Computed values

BaPtAgBi2 [P4/nmm]
functional: r2SCAN+rVV10
occupation n_5p per Ba atom: 6.0
centroid of the occupied Ba 5p PDOS (E$_{F}$ = 0): -13.89 eV
occupation n_5d per Pt atom: 9.1
centroid of the occupied Pt 5d PDOS (E$_{F}$ = 0): -3.29 eV
occupation n_4d per Ag atom: 9.9
centroid of the occupied Ag 4d PDOS (E$_{F}$ = 0): -4.81 eV

Ce2Te4O11Cl2 [P-1]
functional: DFT (r2SCAN)
NN Te–O separation: 1.84 Å
NN Ce–O separation: 2.16 Å
NN Te–Cl separation: 2.78 Å

Sc$_{2}$SnC [R$\bar{3}$m]
functional: DFT (r2SCAN)
formation energy per atom: -0.78 eV per atom

BiInTe [Pnma]
functional: r2SCAN+rVV10
G: 14.7 GPa
modulus of elasticity in tension: 36.9 GPa
transverse contraction ratio: 0.25
volumetric mass density: 7.23 g/cm^3
incompressibility K: 21.4 GPa
elastic anisotropy (universal index): 2.5

LiMgBeH$_{5}$ [C2/c]
functional: r2SCAN shifted to the HSE06 gap
static refractive index n(0): 1.76
ion-clamped dielectric constant: 3.10
RI at 589 nm: 1.80
long-wavelength Δn: 0.018
Δn at 589 nm: 0.020
Abbe no.: 29

Ni$_{2}$Mn$_{3}$Nb(PO$_{4}$)$_{6}$ [P1]
functional: r2SCAN+U
effective mass m$_{n}$* for electrons 7° away from [10$\bar{1}$]: 1.1 m₀
effective mass m$_{n}$* for electrons 8° away from [101]: 3.2 m₀
conduction-band effective mass 5° off the ac-plane normal: 4.5 m₀

MoPt9Al2 [P4/mmm]
functional: DFT (r2SCAN)
magnitude of the Mo spin magnetic moment with spin-orbit coupling: 0.65 μ_B

TiNF [Pmmn]
functional: hybrid DFT (HSE06)
computed bandgap: 1.71 eV

Mg$_{2}$Pt$_{3}$Ge [R$\bar{3}$m]
functional: DFT (r2SCAN)
magnitude of the Ge quadrupole coupling constant: 33.4 MHz
frequency of the uppermost Ge NQR line: 5.56 MHz

ErMn$_{2}$ [Cmcm]
functional: DFT (r2SCAN)
net magnetic moment excluding 4f moments: 0.00 μB per formula unit

Ru$_{3}$GaGe$_{2}$ [P4/mmm]
functional: DFT (r2SCAN)
G: 79.8 GPa
modulus of elasticity in tension: 215 GPa
transverse contraction ratio: 0.35
volumetric mass density: 10.6 g/cm^3
incompressibility K: 231 GPa
elastic anisotropy (universal index): 1.2

Y$_{4}$InSnN [Cmcm]
functional: DFT (r2SCAN)
interband part of Im ε(ω) at a photon energy of 3 eV: 8.6
interband part of Im ε(ω) at a photon energy of 5 eV: 7.9

chalcopyrite ZnGeAs$_{2}$ [I$\bar{4}$2d]
functional: DFT (r2SCAN)
splitting of the top two valence bands: 0.02 eV

VMoNiIr [Pmmm], 193Ir Mössbauer spectrum
functional: DFT (r2SCAN)
δ$_{IS}$ (Ir, rel. to Ir metal): 1.64 mm/s

Cs$_{3}$SbO$_{4}$ [Pnma]
functional: r2SCAN+SOC
r²SCAN energy gap with spin-orbit interaction: 3.64 eV

Mg$_{3}$MnS$_{4}$ [P$\bar{4}$3m]
functional: DFT (r2SCAN)
NN Mn–S separation: 2.43 Å
NN Mg–S separation: 2.45 Å

SrPd2In2 [C2/m]
functional: DFT (r2SCAN)
bare conduction-electron plasma energy E$_{p}$: 4.69 eV
minimum unscreened ħω_p over polarizations: 3.69 eV
lowest plasmon energy: 10.02 eV
−ε′/ε″ (633 nm): 0.90
α$_{s}$ (opaque sample): 35 %
T$_{vis}$ of a 10 nm film: 40 %

CrF$_{5}$ [C2/c]
functional: r2SCAN+U+rVV10
mean combined spin moment of each Cr atom and the polarization it induces: 1 μ_B

Pd$_{5}$In$_{2}$Sn [I4/mmm]
functional: DFT (r2SCAN)
average QTAIM charge of Pd: -0.41 e
average QTAIM charge of In: 0.70 e
average QTAIM charge of Sn: 0.66 e

TlHIBr [R3m]
functional: r2SCAN+rVV10
occupation n_6s per Tl atom: 2.0
occupied Tl 6s band centre relative to the VBM: -3.54 eV
occupation n_6p per Tl atom: 0.9
occupation n_1s per H atom: 0.6
occupied H 1s band centre relative to the VBM: -5.43 eV
occupation n_5p per I atom: 5.3

Ba2Rh5Sn4 [Fmmm]
functional: DFT (r2SCAN)
CIE 1976 lightness: 75
CIE a*: 1
b* coordinate in CIELAB colour space: 6
CIE 1976 a,b chroma: 6

Cr$_{2}$Cu$_{2}$As$_{3}$O [P4/nmm]
functional: r2SCAN+rVV10
formation energy per atom: -0.44 eV per atom

Rb3Ho2SbTe6 [C2/m]
functional: r2SCAN+rVV10
NN Ho–Te separation: 3.08 Å
NN Sb–Te separation: 3.08 Å
NN Rb–Te separation: 3.62 Å

Pu$_{2}$Hf$_{2}$O$_{5}$S$_{2}$ [I4/mmm]
functional: DFT (r2SCAN)
J$_{s}$: 0.62 T
spin polarisation at the Fermi level: 100 %

Sr4Pd3Ag [Pmm2]
functional: DFT (r2SCAN)
CIE 1976 lightness: 75
CIE a*: 2
b* coordinate in CIELAB colour space: 4
CIE 1976 a,b chroma: 5

Mg$_{2}$CoNiGe$_{2}$ [Ibam]
functional: DFT (r2SCAN)
occupation n_3d per Co atom: 8.0
centroid of the occupied Co 3d PDOS (E$_{F}$ = 0): -2.23 eV
occupation n_3d per Ni atom: 8.9
centroid of the occupied Ni 3d PDOS (E$_{F}$ = 0): -2.22 eV
occupation n_4s per Ge atom: 1.6
centroid of the occupied Ge 4s PDOS (E$_{F}$ = 0): -9.23 eV

monoclinic AgSCN
functional: DFT (r2SCAN)
occupation n_4d per Ag atom: 9.8
occupied Ag 4d band centre relative to the VBM: -3.13 eV
occupation n_2p per C atom: 2.1
occupied C 2p band centre relative to the VBM: -4.94 eV
occupation n_2p per N atom: 3.7
occupied N 2p band centre relative to the VBM: -4.53 eV

NaCeSnCl6 [P-31c]
functional: r2SCAN+U
magnitude of the Ce spin magnetic moment with spin-orbit coupling: 0.98 μ_B
total spin magnetization with SOC: 0.99 μB per formula unit

RaFeOsO6 [P312]
functional: r2SCAN+U
formation energy per atom: -1.80 eV per atom

Mn$_{2}$(SO$_{4}$)$_{3}$ [C2/c]
functional: r2SCAN+U
hole effective mass m$_{h}$* at 9° from [001]: 5.9 m₀
hole effective mass at 9 degrees from the direction perpendicular to the bc plane: 25 m₀
effective hole mass parallel to b: 27 m₀

ZrCoAl$_{3}$ [Pnma]
functional: DFT (r2SCAN)
NN Co–Al separation: 2.30 Å
NN Zr–Al separation: 2.88 Å

Ba6N3HBr2 [P-3m1]
functional: r2SCAN+rVV10
cell volume per atom: 27.0 Å³/atom